Task: estimate the r2SCAN+rVV10 result for PbTi3 (P6_3/mmc) (under +1.2% of biaxial strain in the (0001) plane).
Answer: electronic density of states near the Fermi level (within about 0.4 eV) 1.155 states/eV per atom

Task: estimate the PBE result for neutral antisite Al on the vanadium sublattice in 211 MAX phase AlV2C (32-atom cell).
Answer: electronic density of states near the Fermi level (within about 0.4 eV) 0.521 states/eV per atom

Q: What does r2SCAN give for Ag at the Ni position (site 2 of 3) in PtNi3Si4 (Pm) (1 in 12)?
A: The unit-cell parameter a is 5.261 Å, the unit-cell parameter b is 3.449 Å, the c is 5.748 Å, the average distance from the impurity site to the 10 nearest atoms is 2.597 Å and the lattice volume change on a per-atom basis is 2.475 %.

Task: estimate the revPBE result for a neutral W vacancy in HfZrW4 (F-43m) (24-atom cell).
Answer: electronic density of states near the Fermi level (within about 0.4 eV) 0.737 states/eV per atom